Computed values

NiSc2S4 (C2/m) by r2SCAN+rVV10 (remark: not the ground state; doubtful) -> conduction-band effective mass 5.49 mₑ
Fe4Pd6ZnAg (I4/mmm, no. 139) by HSEsol -> net spin moment 1.25 Bohr magnetons per atom
Al3PAs2 (Imm2, no. 44) by optB86b-vdW -> volume 22.4 Å^3/atom
Sc4GeO8 (C2/m, no. 12) by r2SCAN -> static k value 14.9
Ga3BP4 (R3m, no. 160), ε_[0001] = +2%, uniaxial by r2SCAN -> volume 18.3 Å^3/atom
Fe3GaSi2 (P6/mmm, no. 191), biaxial ε∥ = -1.6%, (0001) plane by PBEsol+DMFT -> computed bandgap 0.00 eV
ordered ZnS0.8Te0.2 (R3m, no. 160) by Stillinger-Weber (force field) -> bulk modulus B 106 GPa
Ti6N (P-31m) by PET-OMAD-S (machine-learned potential) (remark: without LO-TO splitting) -> top zone-centre optical mode 565 cm-1
BaGaAlS4 (P4/nbm) by PET-MAD-S 1.6 (machine-learned potential) -> bulk modulus B 34 GPa
SrPdAs (P63/mmc, no. 194) by HSE12s -> volume 23.7 Å^3/atom
Ru2Al3 (I4/mmm), -1.5% biaxial strain in the (110) plane by PET-MAD-S 1.6 (machine-learned potential) -> wavenumber of the lowest-lying optical phonon at the Brillouin zone centre (negative if imaginary) 148.8 cm-1
Hg6S5Te (P3m1, no. 156) by r2SCAN -> ΔEf -0.20 eV atom⁻¹
TaWMo2C4 (P2/m, no. 10) by PBEsol -> DOS near EF (about ±0.2 eV) 0.509 states/eV per atom, Hill shear modulus 193.3 GPa, Hill-averaged Young's modulus 492.1 GPa, VRH Poisson's ratio 0.273, aggregate compressional wave velocity VP 7.154 km s⁻¹, polycrystalline shear wave velocity 3.998 km s⁻¹
Mg3Zn3S2Te3Se (Cm), +1% uniaxial strain along [010] by HSE06 -> computed bandgap 2.49 eV
CaZn2P2 (P-3m1, no. 164), ε_[11-20] = +1.5%, uniaxial by r2SCAN (remark: without LO-TO splitting) -> top zone-centre optical mode 302 cm-1
SnPtS4 (P-3m1, no. 164), under 2 GPa pressure by PBE0 -> computed smallest direct gap 2.772 eV
NaAg4Br5 (I4/mmm, no. 139), biaxial ε∥ = -1.6%, (001) plane by SCAN -> computed smallest direct gap 2.718 eV
ZrTi2Ni3Si3 (P3m1, no. 156), biaxial ε∥ = +1.5%, (0001) plane by HSE06 -> computed smallest direct gap 1.448 eV
Hg2Zn2Se3Te (C2) by HSE06 -> ω_max(Γ) of the simulation cell 206.5 cm-1
MoCu2Ni (P4/mmm, no. 123) by HSE06 (remark: doubtful: a missing or small moment may come from starting with too little spin, or none; without LO-TO splitting) -> top zone-centre optical mode 244 cm-1
TiS (P-6m2), +0.75% shear strain between [1-100] and [0001] by HSE06 -> DOS near EF (about ±0.2 eV) 0.102 states/eV per atom, elastic strain energy 0.403 meV per atom, shearing stress (τ) 1.190 GPa
Ga4Al2N4SbP (Cm, no. 8) by r2SCAN -> DOS near EF (about ±0.4 eV) 0.073 states/eV per atom, ω_max(Γ) of the simulation cell 663.5 cm-1
Ti2SSe2Te (P3m1) by r2SCAN+D3(BJ) -> crystallographic density Dx 5.091 g cm⁻³, mean distance to the closest neighbouring atom 2.536 angstrom, a 3.550 angstrom, c-axis length 12.35 angstrom, mean distance between the titanium site and the 6 closest atoms 2.569 angstrom
VWMoRu (F-43m) by r2SCAN -> computed bandgap 0.00 eV
Th3Te3H3IBr2 (Cm, no. 8) by HSE06+D3(BJ) (remark: without LO-TO splitting) -> top zone-centre optical mode 1102 cm-1
HfCr2SiC4 (P3m1) by PBEsol -> ΔEf 0.21 eV atom⁻¹
Nb2TiSnS8 (P-1, no. 2), ε_[001] = +3%, uniaxial by rVV10 -> volume 21.8 Å^3/atom
FeCd3Se4 (P-42m, no. 111) by PBEsol -> volume 26.3 Å^3/atom
CoCr2SnO6 (R3, no. 146) by HSE06 -> ΔEf -1.96 eV atom⁻¹
ScPtNi2 (P4/mmm, no. 123), under 10 GPa pressure by r2SCAN -> net spin moment 0.17 Bohr magnetons per atom
Sr2AsPS6 (R3) by r2SCAN+D3(BJ) (remark: without LO-TO splitting) -> top zone-centre optical mode 589 cm-1
In2Al2AsBi3 (R3m, no. 160), in the unit cell of In2Al2AsSb3 by HSE06 -> computed bandgap 0.00 eV